With r²SCAN, we obtain for a MoMn₇As₂(001) slab [P4mm, tetragonal] (slab: large) an adsorption energy of H by r2SCAN of -0.26 eV, an adsorption energy of S by r2SCAN of -0.76 eV and an adsorption energy of H less that of S by r2SCAN of 0.50 eV.
Calculations on Au₇Hg [P-6m2, hexagonal] with r²SCAN yield an adsorption energy of H by r2SCAN of 0.10 eV, an adsorption energy of O by r2SCAN of 2.20 eV and an adsorption energy of H less that of O by r2SCAN of -2.10 eV.
Calculations on a Ni₇CuGe₂Si₂(22-41) slab [P-62m, hexagonal] with r²SCAN yield an adsorption energy of H by r2SCAN of -0.76 eV.
Calculations on Ni9Zn2Ga6Al [R-3] (slab: large) with r²SCAN yield an adsorption energy of H by r2SCAN of -0.52 eV, an adsorption energy of CH3 by r2SCAN of 0.69 eV and an adsorption energy of H less that of CH3 by r2SCAN of -1.20 eV.
With r²SCAN, we obtain for a Ni₂SbTe₂(0001) slab [P6₃/mmc, hexagonal] (slab: large) an adsorption energy of H by r2SCAN of 0.72 eV.
Calculations on a CuPd₆PtS₈(100) slab [P-4, tetragonal] (slab: large) with r²SCAN yield an adsorption energy of H by r2SCAN of -0.26 eV, an adsorption energy of S by r2SCAN of 0.35 eV and an adsorption energy of H less that of S by r2SCAN of -0.62 eV.
Calculations on the (0001) surface of BaCu [P63/mmc] (slab: large) with r²SCAN yield an adsorption energy of H by r2SCAN of -0.58 eV, an adsorption energy of CH3 by r2SCAN of 0.14 eV and an adsorption energy of H less that of CH3 by r2SCAN of -0.72 eV.
Calculations on a PtCd(001) slab [Pmma, orthorhombic] with r²SCAN yield an adsorption energy of H by r2SCAN of -0.52 eV, an adsorption energy of S by r2SCAN of -1.06 eV and an adsorption energy of H less that of S by r2SCAN of 0.54 eV.
Calculations on a TiNb₄Se₈(0001) slab [P6₃/mmc, hexagonal] (slab: large) with r²SCAN yield an adsorption energy of H by r2SCAN of -0.29 eV.
Calculations on a CuAu₃Al₂(031) slab [Pmc2₁, orthorhombic] with r²SCAN yield an adsorption energy of H by r2SCAN of 0.01 eV, an adsorption energy of CO by r2SCAN of -0.78 eV and an adsorption energy of H less that of CO by r2SCAN of 0.79 eV.
With r²SCAN, we obtain for the (0001) surface of Ti2PtB3 [P-3m1] (slab: large) an adsorption energy of H by r2SCAN of -0.13 eV, an adsorption energy of OH by r2SCAN of 0.73 eV and an adsorption energy of H less that of OH by r2SCAN of -0.86 eV.
With r²SCAN, we obtain for the (001) surface of K2InCr2VS8 [C2/m] (slab: large) an adsorption energy of H by r2SCAN of -0.27 eV, an adsorption energy of OH by r2SCAN of 0.68 eV and an adsorption energy of H less that of OH by r2SCAN of -0.95 eV.
Calculations on a Mn₃FeCo₄Sb₂(0001) slab [R-3m, rhombohedral] with r²SCAN yield an adsorption energy of H by r2SCAN of -0.56 eV, an adsorption energy of CO by r2SCAN of -1.89 eV and an adsorption energy of H less that of CO by r2SCAN of 1.33 eV.
Calculations on a Ni₅Ge₄Si(100) slab [P2₁/c, monoclinic] (slab: large) with r²SCAN yield an adsorption energy of H by r2SCAN of -0.26 eV, an adsorption energy of O by r2SCAN of 0.49 eV and an adsorption energy of H less that of O by r2SCAN of -0.75 eV.
With r²SCAN, we obtain for a Ti₃Re₂AuHg(001) slab [P4/mmm, tetragonal] an adsorption energy of H by r2SCAN of -0.04 eV.
Calculations on the (0001) surface of Ta4Nb2Al7 [R-3m] (slab: large) with r²SCAN yield an adsorption energy of H by r2SCAN of -0.57 eV.